First-principles data

Q: What does LAK on r2SCAN geometries give for an O atom (bonded to 1 Ga and 2 Zn; 3.35 Å from the defect) at an O vacancy (charge 0; the missing O was bonded to 1 In, 1 Ga and 1 Zn; nearest metals Ga at 1.7 Å, Zn at 1.8 Å, In at 2.4 Å, Zn at 3.2 Å and In at 3.4 Å) in a-InGaZnO4 (remark: such values missed their lab check; a learned potential made the glass)?
A: The quadrupole coupling C_Q of ¹⁷O is 5.53 MHz.